Relaxed structures from a DFT study of the Ga vacancy at the Ga core of the Frank partial of vacancy type in GaAs (F-43m)

They can include metastable forms and reference structures, such as a clean host or a free molecule. Learned potentials proposed many of the starting structures, and made any amorphous part.

The defect in the dipole's cell (As308Ga307, charge -3), relaxed in r2SCAN:
615
Lattice="21.3215 -21.2769 -1.8854 20.0624 21.2769 1.9412 0 0 16.0337" pbc="T T T"
Ga 29.512 -1.74 -0.112
As 23.97 -11.863 0.05
Ga 26.289 -11.013 0.027
As 26.296 -8.561 0.029
Ga 21.709 -7.734 0.05
Ga 28.544 -7.58 0.011
As 33.062 -7.443 0.015
Ga 7.864 -6.639 0.043
Ga 35.269 -6.263 0.047
As 21.725 -5.295 0.048
As 28.551 -5.185 0.03
Ga 24.037 -4.517 0.029
As 7.915 -4.168 0.032
As 35.28 -3.74 0.04
Ga 10.279 -3.614 -0.032
Ga 3.352 -2.952 0.029
As 24.088 -2.088 0.013
Ga 19.582 -1.181 0.048
Ga 26.349 -1.186 -0.008
As 3.495 -0.465 0.042
As 37.702 -0.358 0.047
As 19.097 -18.343 0.089
Ga 21.482 -17.575 0.093
As 21.578 -15.112 0.072
Ga 23.936 -14.324 0.059
Ga 16.934 -14.104 0.076
As 16.998 -11.637 0.07
Ga 19.344 -10.941 0.064
Ga 12.425 -10.407 0.076
As 19.384 -8.493 0.062
As 12.444 -7.949 0.089
Ga 14.814 -7.39 0.058
As 14.85 -4.958 0.061
Ga 17.2 -4.327 0.064
Ga 30.607 -3.834 0.092
Ga 37.632 -2.856 0.051
As 17.256 -1.91 0.086
Ga 12.709 -0.596 0.096
Ga 14.964 2.109 0.216
As 12.605 1.734 0.87
Ga 9.474 7.584 1.784
As 7.359 6.195 1.937
As 14.098 7.648 1.921
As 9.531 10.041 1.869
As 16.311 11.02 1.948
Ga 11.686 11.349 1.904
Ga 27.459 -14.274 2.034
As 27.474 -11.776 2.038
Ga 29.691 -10.609 2.014
As 29.768 -8.156 2.03
Ga 25.158 -7.745 2.039
Ga 31.912 -6.793 2.047
As 25.16 -5.303 2.04
Ga 27.427 -4.369 2.025
As 4.505 -3.831 2.032
Ga 6.894 -3.161 2.033
As 27.702 -1.94 2.037
Ga 23.002 -1.255 2.03
As 7.172 -0.646 2.022
As 34.058 -0.324 2.04
Ga 4.811 0.325 2.02
Ga 38.942 0.451 2.048
Ga 31.84 0.963 2.011
As 22.989 1.177 2.045
Ga 25.305 1.944 2.031
As 4.966 2.827 2.009
As 32.141 3.457 2.016
Ga 7.375 3.62 2.016
Ga 34.52 4.016 2.021
As 25.297 4.357 2.024
As 18.545 4.516 2.043
Ga 27.647 4.907 2.011
Ga 20.838 5.29 2.022
As 34.642 6.509 2.011
As 27.719 7.35 2.003
As 20.849 7.735 1.992
Ga 30.096 7.854 2.006
Ga 23.165 8.472 1.992
Ga 16.344 8.577 1.962
As 30.12 10.317 1.998
As 23.187 10.92 1.981
Ga 25.527 11.601 1.988
Ga 18.616 11.862 1.964
As 25.562 14.052 1.977
As 18.64 14.319 1.953
Ga 20.977 15.105 1.965
As 21.046 17.566 1.957
As 22.674 -18.402 2.102
Ga 17.922 -17.495 2.093
As 25.116 -15.139 2.066
As 18.055 -15.014 2.08
Ga 20.415 -14.272 2.077
As 20.478 -11.81 2.068
As 13.542 -11.341 2.07
Ga 22.815 -11.03 2.056
Ga 15.894 -10.717 2.073
As 22.845 -8.577 2.053
As 15.923 -8.266 2.074
As 8.957 -7.567 2.054
Ga 18.272 -7.618 2.066
Ga 11.308 -6.963 2.063
As 18.301 -5.183 2.07
As 11.325 -4.478 2.07
Ga 20.622 -4.449 2.054
As 31.927 -4.305 2.068
Ga 13.736 -4.114 2.067
Ga 34.066 -2.955 2.051
As 20.687 -2.014 2.058
As 13.711 -1.719 2.076
Ga 16.095 -1.081 2.078
As 16.264 1.312 2.093
Ga 18.538 2.083 2.058
Ga 14.002 5.255 2.126
As 11.573 4.748 2.533
As 12.75 1.499 3.386
As 10.849 6.886 3.659
Ga 12.901 8.278 3.901
As 12.893 10.708 3.914
Ga 15.133 11.767 3.95
As 15.152 14.244 3.938
As 17.508 17.597 3.944
As 19.966 20.879 3.947
Ga 26.278 -11.021 4.045
As 26.289 -8.567 4.047
As 12.447 -7.938 4.045
Ga 28.525 -7.564 4.027
As 33.093 -7.496 4.042
As 28.517 -5.175 4.037
Ga 24.025 -4.533 4.049
Ga 30.568 -3.847 4.04
As 35.305 -3.748 4.048
Ga 3.352 -2.955 4.028
Ga 29.48 -1.706 4.009
Ga 26.356 -1.26 4.043
As 3.5 -0.47 4
Ga 1.157 0.401 3.995
As 30.524 0.478 4.035
Ga 35.346 0.497 4.035
Ga 15.052 2.106 4.03
As 8.554 2.62 4.045
As 35.606 3.036 4.031
Ga 3.744 3.661 3.995
As 28.726 4.1 4.042
As 21.918 4.446 4.038
Ga 31.112 4.457 4.036
Ga 24.226 5.189 4.042
Ga 17.443 5.337 4.047
As 31.201 6.924 4.016
Ga 33.563 7.472 4.019
As 24.27 7.623 4.001
As 17.443 7.773 3.988
Ga 26.612 8.266 3.987
Ga 19.742 8.578 3.999
As 26.64 10.706 3.986
As 19.751 11.029 3.975
Ga 29.013 11.247 3.999
Ga 22.077 11.793 3.983
As 22.12 14.253 3.972
Ga 24.473 14.97 3.982
Ga 17.466 15.127 3.954
Ga 19.87 18.4 3.955
As 19.098 -18.345 4.102
Ga 21.484 -17.579 4.107
As 21.576 -15.115 4.085
Ga 23.933 -14.33 4.075
Ga 16.932 -14.11 4.082
As 23.962 -11.868 4.063
As 16.997 -11.643 4.075
Ga 19.344 -10.945 4.072
Ga 12.432 -10.395 4.06
As 19.382 -8.497 4.07
Ga 21.708 -7.745 4.06
Ga 14.813 -7.37 4.085
Ga 7.857 -6.635 4.058
Ga 35.283 -6.274 4.057
As 21.718 -5.305 4.062
As 14.842 -4.933 4.094
Ga 17.197 -4.325 4.077
As 7.9 -4.16 4.062
Ga 37.646 -2.856 4.062
As 24.079 -2.103 4.055
As 17.249 -1.906 4.068
Ga 19.569 -1.172 4.058
Ga 12.714 -0.786 4.135
As 37.708 -0.358 4.053
Ga 8.249 0.118 4.147
As 26.383 1.132 4.053
As 19.567 1.261 4.094
Ga 21.874 2.006 4.053
As 15.176 4.5 4.088
Ga 10.27 -3.638 4.175
Ga 11.033 3.095 4.248
As 10.354 -1.218 4.815
Ga 28.601 1.803 4.808
Ga 9.56 7.337 5.786
As 9.6 9.877 5.831
As 7.347 6.155 5.901
As 13.995 7.524 5.939
Ga 11.697 11.298 5.925
Ga 27.493 -14.296 6.048
As 27.49 -11.793 6.038
Ga 29.721 -10.654 5.957
As 29.78 -8.185 6.003
Ga 31.911 -6.791 6.03
Ga 27.427 -4.363 6.046
As 31.927 -4.301 6.014
As 4.469 -3.846 6.041
Ga 34.081 -2.972 6.048
As 27.723 -1.936 6.035
As 34.12 -0.355 6.047
Ga 4.664 0.345 6.03
Ga 31.906 0.839 6.046
As 4.949 2.828 5.999
As 32.141 3.393 6.03
Ga 7.375 3.61 6.017
Ga 34.507 4.007 6.034
As 25.336 4.34 6.028
Ga 27.669 5.042 6.028
Ga 20.822 5.279 6.05
As 34.64 6.501 6.026
As 27.706 7.447 6.012
As 20.861 7.727 6.001
Ga 30.1 7.873 6.015
Ga 16.254 8.511 5.981
Ga 23.174 8.473 6.009
As 30.128 10.331 6.006
As 23.188 10.92 5.991
As 16.284 10.975 5.962
Ga 25.532 11.583 5.995
Ga 18.593 11.84 5.975
As 25.561 14.04 5.989
As 18.628 14.304 5.963
Ga 20.968 15.096 5.972
As 21.043 17.561 5.962
As 22.686 -18.401 6.115
Ga 17.918 -17.494 6.102
As 25.134 -15.14 6.076
As 18.051 -15.012 6.09
Ga 20.411 -14.271 6.086
As 20.475 -11.809 6.078
As 13.532 -11.319 6.077
Ga 22.811 -11.028 6.068
Ga 15.893 -10.73 6.079
As 22.844 -8.574 6.066
As 15.925 -8.285 6.077
Ga 25.156 -7.74 6.053
As 8.971 -7.573 6.06
Ga 18.271 -7.623 6.076
Ga 11.357 -7.091 6.077
As 25.161 -5.298 6.056
As 18.298 -5.19 6.079
As 11.411 -4.661 6.083
Ga 20.618 -4.455 6.073
Ga 13.749 -4.011 6.101
Ga 6.836 -3.163 6.064
As 20.658 -2.022 6.074
As 13.86 -1.566 6.143
Ga 22.978 -1.265 6.077
Ga 16.215 -1.037 6.094
As 6.923 -0.631 6.083
Ga 38.95 0.449 6.061
As 22.944 1.166 6.06
As 16.066 1.367 6.138
Ga 25.23 1.904 6.055
Ga 18.406 2.098 6.089
As 18.516 4.528 6.073
Ga 13.904 5.074 6.074
As 12.108 3.436 6.385
As 10.383 -1.183 7.342
Ga 28.597 1.793 7.286
As 10.703 6.868 7.846
Ga 12.836 8.2 7.941
As 12.877 10.659 7.944
Ga 26.289 -11.014 8.046
Ga 28.544 -7.582 8.02
As 28.553 -5.188 8.028
As 7.915 -4.167 8.048
Ga 30.608 -3.835 7.991
Ga 10.28 -3.614 7.985
Ga 3.353 -2.952 8.047
Ga 8.335 0.214 7.963
Ga 1.156 0.402 8.036
As 30.518 0.452 8.033
As 8.584 2.828 8.045
As 35.604 3.034 8.04
Ga 3.764 3.662 8.005
As 28.729 4.105 8.015
As 21.93 4.435 8.047
Ga 31.113 4.462 8.02
Ga 24.24 5.165 8.036
As 31.202 6.928 8.018
Ga 33.559 7.487 8.024
As 24.27 7.607 8.017
As 17.451 7.773 7.982
Ga 26.607 8.266 8.032
Ga 19.747 8.576 7.994
As 26.636 10.704 8.01
As 19.751 11.027 7.981
Ga 29.008 11.245 8.009
Ga 15.113 11.753 7.96
Ga 22.075 11.791 7.99
As 15.145 14.238 7.956
As 22.111 14.248 7.98
Ga 24.46 14.96 7.987
Ga 17.463 15.125 7.965
As 17.509 17.597 7.959
Ga 19.877 18.403 7.966
As 19.991 20.882 7.957
As 19.097 -18.344 8.108
Ga 21.482 -17.575 8.11
As 21.578 -15.112 8.089
Ga 23.936 -14.324 8.077
Ga 16.933 -14.103 8.094
As 23.97 -11.863 8.067
As 16.998 -11.636 8.087
Ga 19.345 -10.94 8.082
Ga 12.425 -10.406 8.094
As 26.296 -8.562 8.053
As 19.384 -8.492 8.08
As 12.445 -7.948 8.106
Ga 21.709 -7.734 8.073
Ga 14.815 -7.389 8.077
As 33.062 -7.444 8.064
Ga 7.865 -6.639 8.06
Ga 35.27 -6.263 8.071
As 21.726 -5.294 8.076
As 14.85 -4.957 8.078
Ga 24.038 -4.516 8.07
Ga 17.2 -4.327 8.087
As 35.281 -3.74 8.074
Ga 37.632 -2.857 8.074
As 24.088 -2.086 8.086
As 17.257 -1.909 8.112
Ga 19.584 -1.18 8.108
Ga 26.348 -1.184 8.06
Ga 12.708 -0.596 8.114
As 3.495 -0.466 8.059
As 37.702 -0.359 8.067
Ga 35.336 0.495 8.067
As 26.376 1.193 8.069
As 19.585 1.253 8.061
Ga 21.899 1.991 8.094
As 15.116 4.516 8.118
Ga 17.397 5.34 8.082
Ga 29.5 -1.748 8.188
Ga 14.963 2.111 8.236
Ga 10.733 4.365 8.161
As 12.604 1.735 8.888
Ga 9.475 7.583 9.807
As 14.098 7.649 9.944
As 9.531 10.04 9.898
Ga 11.686 11.348 9.936
Ga 29.685 -10.589 10.035
Ga 27.436 -4.303 10.015
As 4.506 -3.831 10.049
As 27.771 -1.874 9.961
As 7.172 -0.646 10.04
Ga 4.811 0.325 10.038
As 4.966 2.827 10.027
As 32.14 3.457 10.04
Ga 7.375 3.619 10.034
Ga 34.517 4.017 10.041
Ga 27.635 4.916 10.041
Ga 20.841 5.29 10.049
As 7.358 6.195 9.957
As 34.641 6.51 10.03
As 27.718 7.356 10.018
As 20.849 7.735 10.01
Ga 30.094 7.856 10.024
Ga 23.165 8.474 10.014
Ga 16.344 8.578 9.981
As 30.12 10.318 10.015
As 23.187 10.922 9.998
As 16.311 11.02 9.969
Ga 25.527 11.602 10.005
Ga 18.616 11.862 9.982
As 25.562 14.054 9.994
As 18.64 14.32 9.973
Ga 20.977 15.105 9.983
As 21.046 17.566 9.977
As 22.675 -18.401 10.119
Ga 17.92 -17.494 10.11
As 25.116 -15.136 10.084
As 18.056 -15.012 10.097
Ga 20.416 -14.269 10.094
Ga 27.458 -14.269 10.053
As 20.481 -11.806 10.085
As 27.474 -11.769 10.059
As 13.541 -11.341 10.087
Ga 22.818 -11.021 10.073
Ga 15.893 -10.717 10.091
As 22.854 -8.567 10.071
As 15.923 -8.266 10.091
As 29.753 -8.13 10.054
Ga 25.162 -7.706 10.058
As 8.958 -7.566 10.071
Ga 18.273 -7.616 10.086
Ga 11.308 -6.963 10.081
Ga 31.881 -6.737 10.069
As 25.167 -5.265 10.08
As 18.304 -5.183 10.089
As 11.325 -4.478 10.086
Ga 20.624 -4.441 10.09
As 31.855 -4.238 10.07
Ga 13.736 -4.114 10.084
Ga 6.895 -3.162 10.05
Ga 34.027 -2.947 10.067
As 20.728 -2.01 10.09
As 13.709 -1.719 10.093
Ga 16.092 -1.081 10.101
As 34.038 -0.316 10.059
Ga 38.94 0.451 10.069
Ga 31.805 0.967 10.061
As 23.034 1.155 10.076
As 16.264 1.312 10.11
Ga 18.54 2.082 10.086
As 25.303 4.319 10.053
As 18.546 4.516 10.062
Ga 14.001 5.256 10.145
Ga 23.078 -1.294 10.207
Ga 25.386 1.891 10.224
As 11.573 4.748 10.553
As 12.749 1.499 11.403
As 10.85 6.886 11.681
Ga 12.9 8.28 11.924
As 12.893 10.711 11.944
Ga 28.501 -7.512 12.044
Ga 3.353 -2.955 12.045
Ga 29.247 -1.614 12.036
As 3.499 -0.47 12.017
Ga 1.157 0.401 12.012
Ga 15.051 2.104 12.046
As 35.604 3.037 12.048
Ga 3.744 3.663 12.012
As 31.195 6.921 12.032
Ga 33.556 7.47 12.036
As 24.271 7.618 12.018
As 17.445 7.773 12.005
Ga 26.61 8.269 12.004
Ga 19.743 8.579 12.016
As 26.64 10.708 12.003
As 19.752 11.03 11.992
Ga 29.013 11.247 12.016
Ga 15.133 11.77 11.97
Ga 22.078 11.795 12
As 15.149 14.247 11.962
As 22.121 14.254 11.99
Ga 24.474 14.97 12
Ga 17.464 15.127 11.974
As 17.504 17.597 11.967
Ga 19.868 18.401 11.975
As 19.965 20.879 11.966
As 19.098 -18.344 12.118
Ga 21.483 -17.577 12.123
As 21.577 -15.113 12.101
Ga 23.932 -14.325 12.091
Ga 16.931 -14.108 12.098
As 23.962 -11.862 12.08
As 16.998 -11.642 12.091
Ga 26.275 -11.005 12.062
Ga 19.344 -10.942 12.089
Ga 12.43 -10.395 12.076
As 26.281 -8.551 12.064
As 19.386 -8.496 12.087
As 12.447 -7.938 12.061
Ga 21.712 -7.733 12.077
As 33.069 -7.458 12.059
Ga 14.813 -7.37 12.101
Ga 7.858 -6.636 12.075
Ga 35.269 -6.261 12.074
As 21.737 -5.302 12.078
As 28.492 -5.121 12.053
As 14.841 -4.933 12.111
Ga 24.003 -4.38 12.066
Ga 17.197 -4.324 12.094
As 7.9 -4.16 12.079
Ga 30.492 -3.708 12.054
As 35.277 -3.738 12.066
Ga 37.627 -2.855 12.079
As 24.434 -2.015 12.077
As 17.254 -1.906 12.084
Ga 19.58 -1.18 12.074
As 37.698 -0.356 12.07
As 30.47 0.501 12.061
Ga 35.333 0.498 12.053
As 26.375 0.732 12.083
As 19.579 1.256 12.109
Ga 21.898 1.99 12.066
As 8.554 2.62 12.062
As 28.71 4.087 12.054
As 21.926 4.438 12.055
As 15.177 4.499 12.105
Ga 31.091 4.452 12.053
Ga 24.238 5.18 12.059
Ga 17.443 5.337 12.064
Ga 10.269 -3.639 12.193
Ga 12.711 -0.787 12.151
Ga 8.248 0.118 12.165
Ga 11.032 3.093 12.266
As 10.352 -1.219 12.833
Ga 28.455 1.776 12.754
Ga 9.557 7.348 13.803
As 9.596 9.893 13.849
Ga 23.05 -1.31 13.935
Ga 25.282 1.837 13.931
As 7.347 6.159 13.918
Ga 11.686 11.327 13.942
Ga 29.714 -10.631 13.971
As 29.765 -8.157 14.013
Ga 31.878 -6.733 14.041
As 25.165 -5.263 14.049
As 31.853 -4.232 14.046
Ga 4.664 0.346 14.047
Ga 31.874 0.851 14.042
As 4.949 2.829 14.016
As 32.136 3.399 14.042
Ga 7.375 3.612 14.034
Ga 34.501 4.01 14.048
As 25.339 4.297 14.033
Ga 27.655 5.04 14.031
As 34.639 6.503 14.041
As 27.704 7.446 14.027
As 13.998 7.52 13.956
As 20.862 7.727 14.016
Ga 30.097 7.872 14.029
Ga 16.256 8.51 13.998
Ga 23.175 8.474 14.02
As 30.127 10.331 14.023
As 23.189 10.92 14.007
As 16.287 10.975 13.979
Ga 25.533 11.582 14.013
Ga 18.595 11.84 13.992
As 25.562 14.039 14.007
As 18.629 14.304 13.98
Ga 20.969 15.097 13.989
As 21.044 17.561 13.979
As 22.686 -18.4 14.131
Ga 17.917 -17.493 14.117
As 25.134 -15.137 14.092
As 18.052 -15.011 14.106
Ga 20.412 -14.268 14.103
Ga 27.492 -14.289 14.064
As 20.478 -11.805 14.094
As 27.488 -11.785 14.051
As 13.532 -11.319 14.094
Ga 22.814 -11.019 14.084
Ga 15.892 -10.729 14.095
As 22.852 -8.565 14.081
As 15.925 -8.285 14.093
Ga 25.159 -7.702 14.068
As 8.971 -7.574 14.077
Ga 18.271 -7.622 14.09
Ga 11.356 -7.091 14.093
As 18.299 -5.191 14.094
As 11.41 -4.662 14.1
Ga 20.618 -4.449 14.07
Ga 27.433 -4.295 14.087
Ga 13.748 -4.011 14.117
As 4.47 -3.846 14.058
Ga 6.836 -3.163 14.08
Ga 34.041 -2.962 14.066
As 20.696 -2.021 14.076
As 27.789 -1.872 14.139
Ga 16.212 -1.038 14.103
As 6.923 -0.631 14.101
As 34.099 -0.345 14.062
Ga 38.948 0.449 14.074
As 22.971 1.137 14.062
Ga 18.408 2.096 14.092
As 18.518 4.526 14.087
Ga 13.905 5.071 14.091
Ga 20.825 5.278 14.055
As 13.858 -1.567 14.159
As 16.066 1.365 14.151
As 12.108 3.433 14.403
Ga 28.599 1.805 15.241
As 10.383 -1.183 15.36
As 10.704 6.87 15.858
As 12.877 10.663 15.949
Ga 8.335 0.215 15.979
As 30.509 0.466 16.048
As 26.375 1.188 16.038
Ga 21.893 1.992 16.048
Ga 3.764 3.664 16.021
As 28.726 4.104 16.017
Ga 31.108 4.464 16.029
Ga 24.24 5.164 16.014
As 31.201 6.93 16.033
Ga 33.559 7.488 16.039
As 24.27 7.606 16.027
As 17.453 7.772 15.998
Ga 12.836 8.203 15.952
Ga 26.608 8.262 16.046
Ga 19.748 8.576 16.008
As 26.636 10.701 16.029
As 19.752 11.027 15.997
Ga 29.007 11.243 16.026
Ga 15.113 11.756 15.973
Ga 22.075 11.791 16.006
As 15.143 14.24 15.966
As 22.112 14.248 15.997
Ga 24.46 14.959 16.004
Ga 17.461 15.125 15.98
As 17.505 17.598 15.97
Ga 19.874 18.403 15.981
As 19.99 20.883 15.972
Ga 1.156 0.403 16.051
Ga 35.336 0.495 16.071
As 19.581 1.252 16.068
As 8.584 2.829 16.061
As 35.603 3.034 16.052
As 21.929 4.435 16.055
As 15.118 4.514 16.134
Ga 17.398 5.339 16.094
Ga 10.733 4.367 16.174
